OH-terminated amorphous HfO₂ (6.7 OH nm⁻²), reaction Hf(NO3)4 → Hf(NO3)3* + NO3* at a full inhibitor layer of acetic acid (bound by AcOH + OH* → C2H3O2* + H2O; 6.7 per nm²), less one molecule per cell,, 10 Pa gas pressure, 1.19 nm² cell by transition-state theory on optB88-vdW//r2SCAN+rVV10 (remark: not checked against measurements; an unconfirmed saddle; one patch of a glass that a learned potential made; with estimated vibrations) → log10[k(250 °C)/s⁻¹] for the adsorbed precursor state reacting -3.9
Si₀.₅Ge₀.₅(100) surface with each dimer's Si bearing OH and its Ge bearing H, on alternate sides of the dimer row, reaction MoO2Cl2 → MoOCl2(H)* + O* (in which the surface's Si-Ge bond parts, with what it took from the surface in brackets) at a full inhibitor layer of (dimethylamino)trimethylsilane (bound by SiMe3(NMe2) + H* → SiC3H9* + C2H7N; 3.3 per nm²), less one molecule per cell,, 10 Pa gas pressure, 1.22 nm² cell by transition-state theory on rev-vdW-DF2//r2SCAN+rVV10 (remark: not checked against measurements; a structure isn't fully relaxed; from a constrained structure, not a true saddle; one random arrangement of the alloy; with estimated vibrations) → log10[k(400 °C)/s⁻¹] for the adsorbed precursor state reacting 2.0
(0001) surface of wurtzite CoO bearing 5.7 bridging OH groups per square nanometre, representing cobalt native oxide, reaction O-H* + Ru(EtCp)2 → O-Ru(EtCp)* + EtCpH (Ru(EtCp)2 = bis(ethylcyclopentadienyl)ruthenium) at a full inhibitor layer of butylphosphonic acid (bound by BuPO3H2 → PC4H10O3* + H*; 2.8 per nm²), 10 Pa gas pressure, 1.40 nm² cell by transition-state theory on HSE06-D3(BJ)//r2SCAN+rVV10 (remark: not checked against measurements; an unconfirmed saddle; with estimated vibrations) → log10[k(250 °C)/s⁻¹] for the adsorbed precursor state reacting -29.3
Si(110), with one H on each top Si atom, reaction Si-H* + Si3H8 → Si-SiH2(SiH3)* + SiH4, 1.25 nm² cell, gas at 10 Pa by transition-state theory on rev-vdW-DF2//r2SCAN+rVV10 (remark: this method missed its lab check on sticking probabilities; with estimated vibrations) → log10[k(250 °C)/s⁻¹] for the adsorbed precursor state reacting -10.7